Computed values

Task: estimate the r2SCAN meta-GGA result for an O atom (bonded to 1 In and 2 Ga; 3.65 Å from the defect) at an O vacancy holding one H (charge +1; as H on metal; the missing O was bonded to 1 In, 2 Ga and 1 Zn; nearest metals Ga at 1.9 Å, Zn at 2.1 Å, In at 2.3 Å, Ga at 2.5 Å and Ga at 2.9 Å) in amorphous InGaZnO₄ (remark: not checked against measurements; a learned potential made the glass; without the cell's charged background, about 0.2 eV higher per unit of positive charge; with the core hole its sign may differ).
Answer: initial-state O 1s binding-energy shift (relative to its element's mean in the defect-free film) 0.18 eV and initial-state O 1s binding-energy shift (relative to the same atom without the defect) 0.01 eV

Q: What does r2SCAN meta-GGA give for an O atom (bonded to 2 In and 1 Ga; 3.38 Å from the defect) at an O vacancy holding one H (charge +1; as H on metal; the missing O was bonded to 2 In and 2 Zn; nearest metals Zn at 1.9 Å, In at 2.1 Å, In at 2.5 Å, Zn at 3.0 Å and Ga at 3.4 Å) in amorphous In-Ga-Zn-O (In:Ga:Zn = 1:1:2) (remark: not checked against measurements; a learned potential made the glass; without the cell's charged background, about 0.2 eV higher per unit of positive charge; with the core hole its sign may differ)?
A: The initial-state O 1s binding-energy shift (relative to its element's mean in the defect-free film) is 0.36 eV and the initial-state O 1s binding-energy shift (relative to the same atom without the defect) is 0.18 eV.

Q: What does r2SCAN meta-GGA give for an O atom (bonded to 1 In and 2 Ga; to 2 In and 2 Ga without the defect; 2.98 Å from the defect) at interstitial H (charge -1; as H on metal; nearest metals In at 1.9 Å, In at 2.3 Å, In at 2.7 Å, In at 3.2 Å and Ga at 3.4 Å) in amorphous In-Ga oxide (In:Ga = 1:1) (remark: not checked against measurements; a learned potential made the glass; usually not the lowest form at this charge; without the cell's charged background, about 0.2 eV higher per unit of positive charge; with the core hole its sign may differ)?
A: The initial-state O 1s binding-energy shift (relative to its element's mean in the defect-free film) is 0.23 eV and the initial-state O 1s binding-energy shift (relative to the same atom without the defect) is 0.05 eV.

Task: estimate the r2SCAN meta-GGA result for an O atom (bonded to 1 In and 3 Zn; to 1 In and 4 Zn without the defect; 2.72 Å from the defect) at an O vacancy holding two H (charge 0; as two H on metals; the missing O was bonded to 2 In, 1 Ga and 1 Zn; nearest metals In at 2.1 Å, In at 2.1 Å, Ga at 2.3 Å, Zn at 2.8 Å and Ga at 3.3 Å) in amorphous In-Ga-Zn oxide (In:Ga:Zn = 3:1:2) (remark: not checked against measurements; a learned potential made the glass; includes a lasting rearrangement of the glass; with the core hole its sign may differ).
Answer: initial-state O 1s binding-energy shift (relative to its element's mean in the defect-free film) -0.47 eV and initial-state O 1s binding-energy shift (relative to the same atom without the defect) -0.40 eV

Task: estimate the r2SCAN meta-GGA result for an O atom (bonded to 3 In; 1.87 Å from the defect) at interstitial H (charge -1; as a hydroxyl; nearest metals Zn at 2.5 Å, Zn at 2.6 Å, In at 2.6 Å, In at 2.6 Å and In at 2.8 Å) in indium zinc oxide (amorphous, 2 In per 1 Zn) (remark: not checked against measurements; a learned potential made the glass; it may ionize in a larger cell; metals trap two of the electrons, and in HSE06 such forms are almost never as stable as charge +1; includes a lasting rearrangement of the glass; without the cell's charged background, about 0.2 eV higher per unit of positive charge; with the core hole its sign may differ).
Answer: initial-state O 1s binding-energy shift (relative to its element's mean in the defect-free film) -0.12 eV and initial-state O 1s binding-energy shift (relative to the same atom without the defect) 0.02 eV

Q: What does r2SCAN meta-GGA give for an O atom (bonded to 1 In, 2 Ga and 1 Zn; 2.89 Å from the defect) at an O vacancy holding one H (charge -1; as H on metal; the missing O was bonded to 2 In and 2 Ga; nearest metals In at 2.0 Å, In at 2.3 Å, Ga at 2.3 Å, Ga at 2.3 Å and In at 2.9 Å) in amorphous In-Ga-Zn-O (In:Ga:Zn = 3:2:1) (remark: not checked against measurements; a learned potential made the glass; it may ionize in a larger cell; metals trap two of the electrons, and in HSE06 such forms are almost never as stable as charge +1; without the cell's charged background, about 0.2 eV higher per unit of positive charge; with the core hole its sign may differ)?
A: The initial-state O 1s binding-energy shift (relative to its element's mean in the defect-free film) is -0.59 eV and the initial-state O 1s binding-energy shift (relative to the same atom without the defect) is 0.00 eV.

Task: estimate the r2SCAN meta-GGA result for an O atom (bonded to 3 In; 3.46 Å from the defect) at interstitial H (charge +1; as a hydroxyl; nearest metals Zn at 2.3 Å, Zn at 2.4 Å, In at 2.7 Å, In at 2.8 Å and Ga at 2.9 Å) in amorphous In-Ga-Zn oxide (In:Ga:Zn = 4:2:3) (remark: not checked against measurements; a learned potential made the glass; the structure isn't a minimum in HSE06; includes a lasting rearrangement of the glass; without the cell's charged background, about 0.2 eV higher per unit of positive charge; with the core hole its sign may differ).
Answer: initial-state O 1s binding-energy shift (relative to its element's mean in the defect-free film) 0.01 eV and initial-state O 1s binding-energy shift (relative to the same atom without the defect) 0.09 eV

Q: What does r2SCAN meta-GGA give for an O atom (bonded to 3 In; to 4 In without the defect; 3.50 Å from the defect) at interstitial H (charge +1; as a hydroxyl; nearest metals In at 2.7 Å, In at 2.8 Å, In at 2.8 Å, In at 3.0 Å and In at 3.0 Å) in indium gallium oxide (amorphous, 3 In per 1 Ga) (remark: not checked against measurements; a learned potential made the glass; includes a lasting rearrangement of the glass; without the cell's charged background, about 0.2 eV higher per unit of positive charge; with the core hole its sign may differ)?
A: The initial-state O 1s binding-energy shift (relative to its element's mean in the defect-free film) is -0.20 eV and the initial-state O 1s binding-energy shift (relative to the same atom without the defect) is 0.08 eV.

Q: What does r2SCAN meta-GGA give for an O atom (neighbours Ga at 1.86 Å (which has 4 O), Zn at 2.02 Å (4 O), Zn at 2.04 Å (4 O), In at 2.20 Å (5 O)) in amorphous In-Ga-Zn-O (In:Ga:Zn = 2:1:3) (defect-free, quenched sample 2) (remark: not checked against measurements; a learned potential made the glass)?
A: The initial-state O 1s binding-energy shift (relative to its element's mean in the defect-free film) is 0.63 eV.

Task: estimate the r2SCAN meta-GGA result for an O atom (bonded to 1 In and 2 Ga; 2.91 Å from the defect) at interstitial H (charge -1; as H on metal; nearest metals In at 1.9 Å, In at 2.0 Å, Ga at 3.2 Å, Ga at 3.3 Å and In at 3.3 Å) in amorphous In-Ga-Zn-O (In:Ga:Zn = 2:1:1) (remark: not checked against measurements; a learned potential made the glass; usually not the lowest form at this charge; without the cell's charged background, about 0.2 eV higher per unit of positive charge; with the core hole its sign may differ).
Answer: initial-state O 1s binding-energy shift (relative to its element's mean in the defect-free film) -0.15 eV and initial-state O 1s binding-energy shift (relative to the same atom without the defect) 0.07 eV

Q: What does r2SCAN meta-GGA give for an O atom (bonded to 3 In and 1 Zn; 3.20 Å from the defect) at an O vacancy (charge 0; the missing O was bonded to 1 In and 2 Ga; nearest metals Ga at 1.5 Å, Ga at 1.6 Å, In at 2.7 Å, Zn at 3.3 Å and In at 3.5 Å) in amorphous In-Ga-Zn-O (In:Ga:Zn = 1:3:2) (remark: not checked against measurements; a learned potential made the glass; with the core hole its sign may differ)?
A: The initial-state O 1s binding-energy shift (relative to its element's mean in the defect-free film) is -0.04 eV and the initial-state O 1s binding-energy shift (relative to the same atom without the defect) is 0.07 eV.

Q: What does r2SCAN meta-GGA give for an O atom (bonded to 1 In and 3 Zn; 3.06 Å from the defect) at interstitial H (charge +1; as a hydroxyl; nearest metals Zn at 2.5 Å, Zn at 2.6 Å, Zn at 2.6 Å, Zn at 2.7 Å and Zn at 2.7 Å) in indium zinc oxide (amorphous, 1 In per 1 Zn) (remark: not checked against measurements; a learned potential made the glass; the structure isn't a minimum in HSE06; includes a lasting rearrangement of the glass; without the cell's charged background, about 0.2 eV higher per unit of positive charge; with the core hole its sign may differ)?
A: The initial-state O 1s binding-energy shift (relative to its element's mean in the defect-free film) is 0.46 eV and the initial-state O 1s binding-energy shift (relative to the same atom without the defect) is 0.19 eV.

Q: What does r2SCAN meta-GGA give for an O atom (bonded to 3 In and 1 Ga; 2.67 Å from the defect) at interstitial H (charge +1; as a hydroxyl; nearest metals In at 2.5 Å, In at 2.7 Å, Ga at 2.7 Å, In at 2.8 Å and In at 2.9 Å) in amorphous In-Ga-Zn oxide (In:Ga:Zn = 10:1:1) (remark: not checked against measurements; a learned potential made the glass; includes a lasting rearrangement of the glass; without the cell's charged background, about 0.2 eV higher per unit of positive charge; with the core hole its sign may differ)?
A: The initial-state O 1s binding-energy shift (relative to its element's mean in the defect-free film) is -0.15 eV and the initial-state O 1s binding-energy shift (relative to the same atom without the defect) is 0.16 eV.

Q: What does r2SCAN meta-GGA give for an O atom (bonded to 2 In, 1 Ga and 1 Zn; 3.95 Å from the defect) at interstitial H (charge -1; as a hydroxyl; nearest metals Zn at 2.3 Å, Ga at 2.4 Å, Zn at 2.9 Å, In at 2.9 Å and Ga at 3.0 Å) in amorphous In-Ga-Zn oxide (In:Ga:Zn = 1:2:1) (remark: not checked against measurements; a learned potential made the glass; metals trap two of the electrons, and in HSE06 such forms are almost never as stable as charge +1; includes a lasting rearrangement of the glass; without the cell's charged background, about 0.2 eV higher per unit of positive charge; with the core hole its sign may differ)?
A: The initial-state O 1s binding-energy shift (relative to its element's mean in the defect-free film) is 0.45 eV and the initial-state O 1s binding-energy shift (relative to the same atom without the defect) is 0.04 eV.

Q: What does r2SCAN meta-GGA give for an O atom (bonded to 1 In and 3 Zn; 3.90 Å from the defect) at an O vacancy (charge +2; the missing O was bonded to 1 Ga and 3 Zn; nearest metals Zn at 2.2 Å, Zn at 2.4 Å, Ga at 2.4 Å, Zn at 2.6 Å and Ga at 3.1 Å) in amorphous In-Ga-Zn-O (In:Ga:Zn = 1:1:4) (remark: not checked against measurements; a learned potential made the glass; without the cell's charged background, about 0.2 eV higher per unit of positive charge; with the core hole its sign may differ)?
A: The initial-state O 1s binding-energy shift (relative to its element's mean in the defect-free film) is 0.09 eV and the initial-state O 1s binding-energy shift (relative to the same atom without the defect) is 0.18 eV.

Q: What does r2SCAN meta-GGA give for an O atom (of a hydroxyl; neighbours Ga at 1.86 Å (which has 4 O), Ga at 1.92 Å (6 O); H at 0.996 Å; 1.0 Å from the defect) at interstitial H (charge +1; as a hydroxyl; nearest metals Ga at 2.3 Å, Ga at 2.4 Å, Ga at 2.6 Å, Zn at 2.7 Å and In at 2.7 Å) in amorphous In-Ga-Zn-O (In:Ga:Zn = 2:2:1) (remark: not checked against measurements; a learned potential made the glass; without the cell's charged background, about 0.2 eV higher per unit of positive charge; with the core hole its sign may differ)?
A: The initial-state O 1s binding-energy shift (relative to its element's mean in the defect-free film) is 0.83 eV and the initial-state O 1s binding-energy shift (relative to the same atom without the defect) is 0.69 eV.

Q: What does r2SCAN meta-GGA give for an O atom (bonded to 4 Zn; 3.43 Å from the defect) at an O vacancy holding one H (charge -1; as H on metal; the missing O was bonded to 4 Zn; nearest metals Zn at 1.8 Å, Zn at 1.9 Å, Zn at 2.1 Å, Zn at 2.7 Å and Zn at 3.1 Å) in amorphous In-Zn oxide (In:Zn = 1:5) (remark: not checked against measurements; a learned potential made the glass; it may ionize in a larger cell; metals trap two of the electrons, and in HSE06 such forms are almost never as stable as charge +1; without the cell's charged background, about 0.2 eV higher per unit of positive charge; with the core hole its sign may differ)?
A: The initial-state O 1s binding-energy shift (relative to its element's mean in the defect-free film) is -0.06 eV and the initial-state O 1s binding-energy shift (relative to the same atom without the defect) is -0.02 eV.

Q: What does r2SCAN meta-GGA give for an O atom (bonded to 3 Ga; 3.53 Å from the defect) at interstitial H (charge -1; as a hydroxyl; nearest metals Ga at 2.0 Å, Ga at 2.5 Å, Ga at 2.5 Å, Ga at 3.1 Å and Ga at 3.7 Å) in amorphous Ga2O3 (remark: not checked against measurements; a learned potential made the glass; metals trap two of the electrons, and in HSE06 such forms are almost never as stable as charge +1; without the cell's charged background, about 0.2 eV higher per unit of positive charge; with the core hole its sign may differ)?
A: The initial-state O 1s binding-energy shift (relative to its element's mean in the defect-free film) is -0.76 eV and the initial-state O 1s binding-energy shift (relative to the same atom without the defect) is -0.62 eV.

Q: What does r2SCAN meta-GGA give for an O atom (bonded to 2 In and 2 Zn; to 2 In, 1 Ga and 1 Zn without the defect; 2.95 Å from the defect) at an O vacancy (charge +2; the missing O was bonded to 3 In and 1 Zn; nearest metals In at 2.4 Å, In at 2.6 Å, Zn at 2.6 Å, In at 2.7 Å and In at 3.3 Å) in amorphous In-Ga-Zn oxide (In:Ga:Zn = 4:1:1) (remark: not checked against measurements; a learned potential made the glass; without the cell's charged background, about 0.2 eV higher per unit of positive charge; with the core hole its sign may differ)?
A: The initial-state O 1s binding-energy shift (relative to its element's mean in the defect-free film) is 0.15 eV and the initial-state O 1s binding-energy shift (relative to the same atom without the defect) is 0.21 eV.

Q: What does r2SCAN meta-GGA give for an O atom (bonded to 2 In and 1 Zn; 3.90 Å from the defect) at an O vacancy holding two H (charge 0; as two H on metals; the missing O was bonded to 3 In; nearest metals In at 2.0 Å, In at 2.1 Å, In at 2.3 Å, In at 2.8 Å and In at 3.3 Å) in amorphous In-Zn oxide (In:Zn = 5:1) (remark: not checked against measurements; a learned potential made the glass; with the core hole its sign may differ)?
A: The initial-state O 1s binding-energy shift (relative to its element's mean in the defect-free film) is -0.49 eV and the initial-state O 1s binding-energy shift (relative to the same atom without the defect) is 0.03 eV.

Q: What does r2SCAN meta-GGA give for an O atom (bonded to 1 In, 1 Ga and 1 Zn; 3.26 Å from the defect) at an O vacancy holding one H (charge +1; as H on metal; the missing O was bonded to 2 In, 1 Ga and 1 Zn; nearest metals Zn at 1.9 Å, In at 2.2 Å, Ga at 2.4 Å, In at 2.6 Å and Zn at 3.1 Å) in amorphous In-Ga-Zn-O (In:Ga:Zn = 2:1:2) (remark: not checked against measurements; a learned potential made the glass; without the cell's charged background, about 0.2 eV higher per unit of positive charge; with the core hole its sign may differ)?
A: The initial-state O 1s binding-energy shift (relative to its element's mean in the defect-free film) is 0.09 eV and the initial-state O 1s binding-energy shift (relative to the same atom without the defect) is 0.06 eV.

Task: estimate the r2SCAN meta-GGA result for an O atom (bonded to 1 Ga and 2 Zn; 3.62 Å from the defect) at an O vacancy holding two H (charge +2; as one H on metal and a hydroxyl; the missing O was bonded to 2 Ga and 1 Zn; nearest metals Ga at 1.4 Å, Zn at 1.9 Å, Ga at 2.3 Å, Zn at 3.6 Å and Zn at 3.6 Å) in gallium zinc oxide (amorphous, 1 Ga per 5 Zn) (remark: not checked against measurements; a learned potential made the glass; includes a lasting rearrangement of the glass; without the cell's charged background, about 0.2 eV higher per unit of positive charge; with the core hole its sign may differ).
Answer: initial-state O 1s binding-energy shift (relative to its element's mean in the defect-free film) -0.57 eV and initial-state O 1s binding-energy shift (relative to the same atom without the defect) -0.07 eV

Q: What does r2SCAN meta-GGA give for an O atom (bonded to 3 In and 1 Zn; 3.77 Å from the defect) at an O vacancy holding two H (charge +2; as one H on metal and a hydroxyl; the missing O was bonded to 3 In; nearest metals In at 2.0 Å, In at 2.3 Å, In at 2.6 Å, In at 2.9 Å and In at 3.3 Å) in amorphous In-Ga-Zn-O (In:Ga:Zn = 5:1:6) (remark: not checked against measurements; a learned potential made the glass; without the cell's charged background, about 0.2 eV higher per unit of positive charge; with the core hole its sign may differ)?
A: The initial-state O 1s binding-energy shift (relative to its element's mean in the defect-free film) is 0.76 eV and the initial-state O 1s binding-energy shift (relative to the same atom without the defect) is 0.02 eV.